{"formula": "PbBiSbO6", "sg": "P-31c", "xc": "r2SCAN meta-GGA", "6s orbital population per Pb atom (occupied states)": 0.9, "occupied Pb 6s band center relative to the valence band maximum [eV]": -7.64, "6p orbital population per Pb atom (occupied states)": 0.9, "occupied Pb 6p band center relative to the valence band maximum [eV]": -4.04, "6s orbital population per Bi atom (occupied states)": 1.9, "occupied Bi 6s band center relative to the valence band maximum [eV]": -8.41}
{"formula": "D023 zirconium trialuminide", "sg": "I4/mmm", "xc": "r2SCAN meta-GGA", "4d orbital population per Zr atom (occupied states)": 3.5, "mean energy of the filled zirconium 4d states measured from the Fermi level [eV]": -2.36, "3p orbital population per Al atom (occupied states)": 2.1, "mean energy of the filled aluminum 3p states measured from the Fermi level [eV]": -3.64}
{"formula": "Na3Bi3US8", "sg": "R-3m", "xc": "r2SCAN+rVV10", "6s orbital population per Bi atom (occupied states)": 2.0, "occupied Bi 6s band center relative to the valence band maximum [eV]": -10.62, "6p orbital population per Bi atom (occupied states)": 2.1, "6d orbital population per U atom (occupied states)": 2.4, "5f orbital population per U atom (occupied states)": 2.9, "occupied U 5f band center relative to the valence band maximum [eV]": -0.74}
{"formula": "CrFeSb4", "sg": "P2/m", "xc": "r2SCAN meta-GGA", "5p orbital population per Sb atom (occupied states)": 3.4, "mean energy of the filled antimony 5p states measured from the Fermi level [eV]": -2.95}
{"formula": "CaZn4Al2", "sg": "I4/mmm", "xc": "r2SCAN meta-GGA", "3d orbital population per Zn atom (occupied states)": 10, "mean energy of the filled zinc 3d states measured from the Fermi level [eV]": -8.05, "3p orbital population per Al atom (occupied states)": 3.1, "mean energy of the filled aluminum 3p states measured from the Fermi level [eV]": -4.21}
{"formula": "YPtAl4Ge2", "sg": "R-3m", "xc": "r2SCAN meta-GGA", "4d orbital population per Y atom (occupied states)": 2.0, "mean energy of the filled yttrium 4d states measured from the Fermi level [eV]": -2.93, "5d orbital population per Pt atom (occupied states)": 9.0, "mean energy of the filled platinum 5d states measured from the Fermi level [eV]": -4.84, "3p orbital population per Al atom (occupied states)": 2.0, "mean energy of the filled aluminum 3p states measured from the Fermi level [eV]": -4.27}
{"formula": "TlCeMnS3", "sg": "Pnma", "xc": "r2SCAN meta-GGA", "3d orbital population per Mn atom (occupied states)": 5.3, "occupied Mn 3d band center relative to the valence band maximum [eV]": -3.34, "3p orbital population per S atom (occupied states)": 4.8, "occupied S 3p band center relative to the valence band maximum [eV]": -3.25}
{"formula": "YIr12B6", "sg": "R-3m", "xc": "r2SCAN meta-GGA", "4d orbital population per Y atom (occupied states)": 1.8, "mean energy of the filled yttrium 4d states measured from the Fermi level [eV]": -2.95, "5d orbital population per Ir atom (occupied states)": 7.8, "mean energy of the filled iridium 5d states measured from the Fermi level [eV]": -3.89, "2p orbital population per B atom (occupied states)": 2.6, "mean energy of the filled boron 2p states measured from the Fermi level [eV]": -5.49}